Simulation summary

tetragonal Mg5LaAg4 (No. 123) was studied in LDA, where its density of states within about 0.2 eV of the Fermi energy equals 0.468 states/eV per atom. The (100) surface of Zr2Sn (Pnma) (11.8 Å film) was studied in HSE, where its density of states within about 0.2 eV of the Fermi energy equals 0.761 states/eV per atom. the (110) cubic FeRhCoGa surface (No. 216) (4.1 Å thin film) was studied in optPBE-vdW, where its density of states within about 0.2 eV of the Fermi energy equals 0.868 states/eV per atom and its largest on-site spin moment equals 2.963 μB. Within HSE, the (101) tetragonal Zr5Te4 surface (No. 87) (10.8 Å thin film) is found to have a density of states within about 0.2 eV of the Fermi energy of 0.543 states/eV per atom. monoclinic Y2Ni2Cu3 (No. 12) was studied in LDA, where its density of states within about 0.2 eV of the Fermi energy equals 0.577 states/eV per atom. Within WC, Pd2AuCu2 (C2/m) is found to have a density of states within about 0.2 eV of the Fermi energy of 0.339 states/eV per atom. the (010) monoclinic La2FeCoCGe2 surface (No. 8) (6.0 Å thin film) was studied in LDA, where its density of states within about 0.2 eV of the Fermi energy equals 0.873 states/eV per atom. the (100) tetragonal AgSnBi surface (No. 107) (5.0 Å thin film) was studied in GGA-PBEsol (remark: doubtful), where its density of states within about 0.2 eV of the Fermi energy equals 0.393 states/eV per atom. tetragonal Fe6CoPt2Ni (No. 99) was studied in HSE, where its density of states within about 0.2 eV of the Fermi energy equals 0.360 states/eV per atom, its spin polarization near EF equals -43.05 % and its largest on-site spin moment equals 3.514 μB. Within HSE, tetragonal HfMn2P2 (No. 139) is found to have a density of states within about 0.2 eV of the Fermi energy of 0.439 states/eV per atom. Within r²SCAN, the (11-20) hexagonal Ti4CrAlN2 surface (No. 187) (7.3 Å thin film) (remark: doubtful) is found to have a density of states within about 0.2 eV of the Fermi energy of 0.693 states/eV per atom, a spin polarization near EF of -6.24 % and a largest on-site spin moment of 3.331 μB. Within r²SCAN, the (11-20) surface of SrAg2Zn (R-3m) (4.5 Å film) is found to have a density of states within about 0.2 eV of the Fermi energy of 0.278 states/eV per atom. Within r2SCAN+D3(BJ), the (111) cubic Na surface (No. 229) (4.8 Å thin film) (remark: doubtful) is found to have a density of states within about 0.2 eV of the Fermi energy of 0.518 states/eV per atom. Within BLYP, the (100) monoclinic Ni7In3 surface (No. 12) (6.5 Å thin film) is found to have a density of states within about 0.2 eV of the Fermi energy of 1.098 states/eV per atom. orthorhombic BaSrGe2 (No. 26) was studied in v2-sregTM, where its density of states within about 0.2 eV of the Fermi energy equals 0.343 states/eV per atom. the (110) tetragonal MgNb2Rh3 surface (No. 123) (6.2 Å thin film) was studied in HISS, where its density of states within about 0.2 eV of the Fermi energy equals 0.528 states/eV per atom.